At the PET-OMat-S (machine-learned potential) level, CoNiGeSi in Pm shows a lowest optical phonon at the zone centre (negative if imaginary) of 83.40 cm⁻¹. At the PET-OMat-S (machine-learned potential) level, rhombohedral RuFe3C4 in R3, rhombohedral shows a lowest optical phonon at the zone centre (negative if imaginary) of 185.5 cm⁻¹. At the PBEsol level, trigonal zinc silicon nitride (ZnSiN2) in P3m1, trigonal shows a lowest optical phonon at the zone centre (negative if imaginary) of 162.1 cm⁻¹. At the PET-OMat-S (machine-learned potential) level, rhombohedral PbFe2HfO6 in R32, rhombohedral (remark: not the ground state) shows a lowest optical phonon at the zone centre (negative if imaginary) of -234.9 cm⁻¹. According to PET-OMat-S (machine-learned potential), cubic Ni3HgO4 in Pm-3n, cubic has a lowest optical phonon at the zone centre (negative if imaginary) of 41.99 cm⁻¹. According to PET-OMat-S (machine-learned potential), rhombohedral Al4NPAs2 in R3m, rhombohedral has a lowest optical phonon at the zone centre (negative if imaginary) of 57.29 cm⁻¹. According to SevenNet-l3i5 (machine-learned potential), hexagonal niobium diboride (uniaxially strained by +1% along [0001]) has a lowest optical phonon at the zone centre (negative if imaginary) of 318.0 cm⁻¹. According to PBEsol, cubic perovskite silver tantalate (biaxial ε∥ = -3%, (001) plane) has a lowest optical phonon at the zone centre (negative if imaginary) of -199.2 cm⁻¹. According to PBEsol, monoclinic Au2In3 in C2/m, monoclinic has a lowest optical phonon at the zone centre (negative if imaginary) of 43.55 cm⁻¹. At the CHGNet 0.3.0 (machine-learned potential) level, cubic BaCaFeNbO6 in F-43m, cubic (remark: not the ground state) shows a lowest optical phonon at the zone centre (negative if imaginary) of -178.0 cm⁻¹. According to PBEsol, tetragonal Y2Ga3N5 in I4/mmm, tetragonal has a lowest optical phonon at the zone centre (negative if imaginary) of -291.8 cm⁻¹. According to PET-OMat-S (machine-learned potential), orthorhombic Ti2NiSi3 in C222, orthorhombic has a lowest optical phonon at the zone centre (negative if imaginary) of -49.93 cm⁻¹. At the PBEsol level, orthorhombic FePI in Pmn2_1, orthorhombic (uniaxially strained by -1% along [010]) shows a lowest optical phonon at the zone centre (negative if imaginary) of 116.9 cm⁻¹. At the LDA level, trigonal ordered Cd0.5Hg0.5Te in P3m1, trigonal (biaxial ε∥ = +2%, (0001) plane) shows a lowest optical phonon at the zone centre (negative if imaginary) of 23.17 cm⁻¹. According to PET-MAD-S 1.6 (machine-learned potential), trigonal GaAl2SbAs2 in P3m1, trigonal has a lowest optical phonon at the zone centre (negative if imaginary) of 52.20 cm⁻¹. At the MACE-MPA-0 (machine-learned potential) level, orthorhombic ordered Cd0.5Zn0.5SnO2 in Imm2, orthorhombic shows a lowest optical phonon at the zone centre (negative if imaginary) of 60.70 cm⁻¹. According to PET-MAD-S 1.6 (machine-learned potential), rhombohedral ordered Cd0.5Hg0.5S0.5Se0.5 in R3m, rhombohedral (pressure: 2 GPa) has a lowest optical phonon at the zone centre (negative if imaginary) of 19.36 cm⁻¹. According to PBE, CrHfN2 in P4/mmm has a lowest optical phonon at the zone centre (negative if imaginary) of 152.8 cm⁻¹. At the LDA level, WC-type vanadium mononitride (uniaxial ε_[1-100] = +3%, ε⊥ = 0) shows a lowest optical phonon at the zone centre (negative if imaginary) of 562.8 cm⁻¹. According to non-SCC DFTB (tight binding), C2Si in P3m1 (-3.6% biaxial strain in the (0001) plane) has a lowest optical phonon at the zone centre (negative if imaginary) of 256.0 cm⁻¹. At the PET-OMat-S (machine-learned potential) level, fluorite-type CoSi2 in Fm-3m (+3% uniaxial strain along [111], other dimensions held) shows a lowest optical phonon at the zone centre (negative if imaginary) of 284.9 cm⁻¹. At the PET-OMat-S (machine-learned potential) level, CuPt-type In0.5Al0.5P shows a lowest optical phonon at the zone centre (negative if imaginary) of 72.80 cm⁻¹. At the LDA level, orthorhombic Pb2SnS3 in Immm, orthorhombic shows a lowest optical phonon at the zone centre (negative if imaginary) of 31.27 cm⁻¹. According to PET-OMAD-S (machine-learned potential), wurtzite gallium(III) arsenide (biaxial ε∥ = -0.75%, (0001) plane) has a lowest optical phonon at the zone centre (negative if imaginary) of 50.56 cm⁻¹.